According to PBE0-D3(BJ)//ωB97X-D3(BJ), the gas-phase dissociative ionization e⁻ + InMe2(SiCl3) → InMe2 + SiCl3⁺ + 2 e⁻ (remark: not checked against measurements) has a thermochemical onset at 0 K of 10.68 eV.
According to r2SCAN-D4//ωB97X-D3(BJ), the gas-phase dissociative electron attachment e⁻ + GeH3(CF3) → GeH2(CF3) + H⁻ (remark: not checked against measurements) has a thermochemical onset at 0 K of 2.82 eV.
According to CCSD(T)//ωB97X-D3(BJ), the gas-phase dissociative electron attachment e⁻ + SnH2I → SnH2 + I⁻ (remark: not checked against measurements) has a thermochemical onset at 0 K of -1.31 eV.
According to CCSD(T)//ωB97X-D3(BJ), the reaction Rh(CO)(PH<sub>3</sub>)(g) + e⁻ → Rh(CO)⁻(g) + PH<sub>3</sub>(g) (remark: not checked against measurements) has a thermochemical onset at 0 K of 0.00 eV.
At the B2GP-PLYP-D3(BJ)//ωB97X-D3(BJ) level, the gas-phase dissociative electron attachment e⁻ + Ta(iPr)F4 → Ta(iPr)F3⁻ (rearranged) + F (remark: not checked against measurements) shows a thermochemical onset at 0 K of 4.95 eV.
According to B2GP-PLYP-D3(BJ)//ωB97X-D3(BJ), the gas-phase ion-pair formation e⁻ + ZrCp(OH) → Zr(OH)⁺ + Cp⁻ + e⁻ (remark: not checked against measurements) has a thermochemical onset at 0 K of 9.04 eV.
At the B2GP-PLYP-D3(BJ)//ωB97X-D3(BJ) level, the gas-phase dissociative electron attachment e⁻ + MoO2(acac)2 → MoO2(acac)⁻ + acac (acac: acetylacetonato) (remark: not checked against measurements; a ground state's spin is unsure) shows a thermochemical onset at 0 K of 2.34 eV.
According to B2GP-PLYP-D3(BJ)//ωB97X-D3(BJ), the gas-phase ion-pair formation e⁻ + SiH2Et2 → SiHEt2⁺ + H⁻ + e⁻ (remark: not checked against measurements) has a thermochemical onset at 0 K of 9.87 eV.
According to B2GP-PLYP-D3(BJ)//ωB97X-D3(BJ), the gas-phase dissociative electron attachment e⁻ + SeCl(SH) → Se(SH) + Cl⁻ (remark: not checked against measurements) has a thermochemical onset at 0 K of -1.20 eV.
At the ωB97M-V//ωB97X-D3(BJ) level, the gas-phase dissociative electron attachment e⁻ + GeCl2(OiPr) → GeCl(OiPr) + Cl⁻ (remark: not checked against measurements) shows a thermochemical onset at 0 K of -1.78 eV.
According to PBE0-D3(BJ)//ωB97X-D3(BJ), the PbH<sub>3</sub> + H⁻ channel of DEA to gaseous PbH<sub>4</sub> (remark: not checked against measurements) has a thermochemical onset at 0 K of 2.16 eV.
At the r2SCAN-D4//ωB97X-D3(BJ) level, the S⁻ + Y channel in DEA to gaseous YS (remark: not checked against measurements; an atom's spin-orbit lowering may be too small) shows a thermochemical onset at 0 K of 3.44 eV.
According to B2GP-PLYP-D3(BJ)//ωB97X-D3(BJ), the reaction Mg(SiH<sub>3</sub>)<sub>2</sub>(g) + e⁻ → Mg(SiH<sub>3</sub>)⁻(g) + SiH<sub>3</sub>(g) (remark: not checked against measurements) has a thermochemical onset at 0 K of 1.29 eV.
At the B2GP-PLYP-D3(BJ)//ωB97X-D3(BJ) level, the gas-phase dissociative ionization e⁻ + GaMe(vinyl) → GaMe + C2H3⁺ + 2 e⁻ (remark: not checked against measurements) shows a thermochemical onset at 0 K of 10.37 eV.
According to r2SCAN-D4//ωB97X-D3(BJ), the gas-phase ion-pair formation e⁻ + Si(tBu)Cl2 → Si(tBu)Cl⁺ + Cl⁻ + e⁻ (remark: not checked against measurements) has a thermochemical onset at 0 K of 7.90 eV.
According to B2GP-PLYP-D3(BJ)//ωB97X-D3(BJ), the dissociative (e,2e) ionization of gas-phase Lu(OH) to OH⁺ and neutral Lu (remark: not checked against measurements; an atom's spin-orbit lowering may be too small) has a thermochemical onset at 0 K of 19.04 eV.
According to ωB97M-V//ωB97X-D3(BJ), the gas-phase dissociative ionization e⁻ + Si(OMe)3(StBu) → Si(OMe)2(StBu) + OCH3⁺ (rearranged) + 2 e⁻ (remark: not checked against measurements) has a thermochemical onset at 0 K of 12.39 eV.
According to ωB97M-V//ωB97X-D3(BJ), the gas-phase ion-pair formation e⁻ + Rh(acac) → Rh⁺ + acac⁻ + e⁻ (acac: acetylacetonato) (remark: not checked against measurements; a ground state's spin is unsure; spin-contaminated; an atom's spin-orbit lowering may be too small) has a thermochemical onset at 0 K of 7.86 eV.
At the B2GP-PLYP-D3(BJ)//ωB97X-D3(BJ) level, the gas-phase dissociative electron attachment e⁻ + AsMe → As⁻ + CH3 (remark: not checked against measurements) shows a thermochemical onset at 0 K of 1.60 eV.
According to r2SCAN-D4//ωB97X-D3(BJ), the gas-phase dissociative electron attachment e⁻ + SiCl(NH2)3 → Si(NH2)3⁻ + Cl (remark: not checked against measurements) has a thermochemical onset at 0 K of 4.43 eV.
According to CCSD(T)//ωB97X-D3(BJ), the SiCl<sub>2</sub> + O⁻ channel of DEA to gaseous SiOCl<sub>2</sub> (remark: not checked against measurements) has a thermochemical onset at 0 K of 4.07 eV.
According to B2GP-PLYP-D3(BJ)//ωB97X-D3(BJ), the gas-phase ion-pair formation e⁻ + CoCl2(PMe3) → CoCl2⁻ + PMe3⁺ + e⁻ (remark: not checked against measurements; spin-contaminated) has a thermochemical onset at 0 K of 6.35 eV.
According to B2GP-PLYP-D3(BJ)//ωB97X-D3(BJ), the gas-phase dissociative ionization e⁻ + Ge(NMe2)2 → Ge(NMe2)⁺ + NMe2 + 2 e⁻ (remark: not checked against measurements) has a thermochemical onset at 0 K of 9.32 eV.
At the CCSD(T)//ωB97X-D3(BJ) level, the process e⁻ + Mo(O<sub>2</sub>CH)<sub>2</sub> → Mo(O<sub>2</sub>CH) + O<sub>2</sub>CH⁻ (dissociative attachment, gas phase) (remark: not checked against measurements) shows a thermochemical onset at 0 K of 2.10 eV.
According to B2GP-PLYP-D3(BJ)//ωB97X-D3(BJ), the SnH(NH<sub>3</sub>) + H⁻ channel of DEA to gaseous SnH<sub>2</sub>(NH<sub>3</sub>) (remark: not checked against measurements) has a thermochemical onset at 0 K of 2.16 eV.
According to r2SCAN-D4//ωB97X-D3(BJ), the gas-phase dissociative ionization e⁻ + TaBr → Ta⁺ + Br + 2 e⁻ (remark: not checked against measurements; a ground state's spin is unsure; an atom's spin-orbit lowering may be too small) has a thermochemical onset at 0 K of 11.01 eV.
According to B2GP-PLYP-D3(BJ)//ωB97X-D3(BJ), ion-pair production in the gas phase (e + MoCl<sub>2</sub>(NH<sub>2</sub>) → MoCl(NH<sub>2</sub>)⁺ + Cl⁻ + e) (remark: not checked against measurements) has a thermochemical onset at 0 K of 8.36 eV.
At the r2SCAN-D4//ωB97X-D3(BJ) level, the gas-phase dissociative electron attachment e⁻ + HfCp(OH) → Hf(OH) + Cp⁻ (remark: not checked against measurements) shows a thermochemical onset at 0 K of 2.65 eV.
According to B2GP-PLYP-D3(BJ)//ωB97X-D3(BJ), the gas-phase electron-impact dissociative ionization e + NbI<sub>3</sub> → NbI<sub>2</sub>⁺ + I + 2e (remark: not checked against measurements; includes a large, rough spin-orbit shift) has a thermochemical onset at 0 K of 10.58 eV.
At the r2SCAN-D4//ωB97X-D3(BJ) level, the gas-phase dissociative electron attachment e⁻ + Pd(hfac) → Pd + hfac⁻ (hfac: hexafluoroacetylacetonato) (remark: not checked against measurements) shows a thermochemical onset at 0 K of -0.61 eV.
At the ωB97M-V//ωB97X-D3(BJ) level, the gas-phase dissociative electron attachment e⁻ + Rh(EtCp)(C2H4)2 → Rh(C2H4)2⁻ + EtCp (remark: not checked against measurements) shows a thermochemical onset at 0 K of 2.45 eV.
At the PBE0-D3(BJ)//ωB97X-D3(BJ) level, dissociative electron capture by gaseous MoO<sub>2</sub>H<sub>2</sub> to give MoO<sub>2</sub>H⁻ and atomic hydrogen (remark: not checked against measurements) shows a thermochemical onset at 0 K of 0.65 eV.